We ran LAK on r2SCAN geometries on an O atom (bonded to 2 Ga and 1 Zn; to 1 In, 2 Ga and 1 Zn without the defect; 3.25 Å from the defect) at an O vacancy holding two H (charge +2; as one H on metal and a hydroxyl; the missing O was bonded to 2 Ga and 1 Zn; nearest metals Ga at 1.8 Å, Ga at 1.9 Å, Zn at 2.5 Å, Zn at 3.9 Å and Ga at 3.9 Å) in amorphous form of InGaZnO4 (remark: such values missed their lab check; a learned potential made the glass) and found that its ¹⁷O C_Q is 3.46 MHz.